According to r2SCAN, Sr3NbN3 (No. 176) has a volume of 21.2 Å³/atom. According to r2SCAN, ScCuAu (No. 107) has a resistivity times mean free path along worst axis of 16.8 ×10⁻¹⁶ Ω m².